RbCl (Cmmm), Se substituting for Cl, under -1.2% of biaxial strain in the (110) plane, 1 in 16; DFT (PBEsol); a-axis lattice constant 5.432 angstrom; cell length b 5.622 angstrom; unit cell dimension c 3.841 angstrom; average bond length at the dopant site (8 nearest neighbors) 3.424 angstrom; volume change per atom 1.427 %
orthorhombic Ba2LaAg3O7 (Pmmm); DFT (PBE); a-axis lattice constant 4.054 angstrom; cell length b 4.225 angstrom; unit cell dimension c 12.47 angstrom